## amorphous HfO2 with 6.7 OH per nm², Cl atom (bonded to Zr; accepting 2 H bonds from O) of intact adsorbed ZrCl4, coverage 0.84 per nm²
r²SCAN+rVV10 results
remark: one small patch, and a learned potential made the glass; a bond of the surface opens
bond distance R(Cl–Zr): 2.50 Å
d_min(H···A) for H-bonds accepted from O: 2.07 Å
vertical position with respect to the top non-H surface atom prior to adsorption: 0.7 Å